Compound, Space group, System, Method, Result, experiment
In5ZnHo, No. 123, (001) face, r2SCAN+rVV10, E_surf 0.79 J m-2, -
InCo, No. 129, -, PBEsol, K_0 69 GPa, -
Ce2SrBaO6, No. 26, -, r2SCAN, K_0 120 GPa, -
CaGeO3 perovskite, No. 62, -, r2SCAN, "lattice thermal conductivity κ_a at 300 K from r2SCAN BTE calculations 8.85 W m-1 K-1; κ_L along b at 300 K (r2SCAN, phonon BTE) 9.24 W m-1 K-1; lattice thermal conductivity κ_L in the c direction at 300 K from the phonon BTE with the r2SCAN functional 8.38 W m-1 K-1; thermal-conductivity-weighted median phonon mean free path at 300 K from r2SCAN BTE calculations 31.3 nm; κ_L (avg., isotopically pure, 300 K, r2SCAN-BTE) 8.94 W m-1 K-1; four-phonon scattering fraction for heat-carrying modes at 300 K from the Boltzmann transport equation with r2SCAN 6.6 %", -
Hf2La2O7 pyrochlore, -, -, HSEsol, formation enthalpy -3.77 eV/atom, -
CsGeTaS5, No. 2, -, HSE06, theoretical E_gap 1.71 eV, CsGeTaS5 (triclinic): band gap 1.99 eV
ZrTaSb, I4/mmm, -, r2SCAN, spectral width of the hyperbolic region 0.00 eV; C* 4; L* 78; a* 1; color coordinate b* 4; smallest principal plasma frequency ħω_p 2.51 eV, -
dreyerite (VBiO4), -, -, r2SCAN, Debye velocity v_D 2.67 km/s; highest acoustic velocity v_max over all propagation directions 6.78 km/s; speed of the slowest acoustic mode in its slowest direction 1.24 km/s; longitudinal acoustic impedance of the polycrystalline aggregate 33.1 MRayl; Cahill minimum thermal conductivity κ_min at 300 K 0.86 W m-1 K-1, -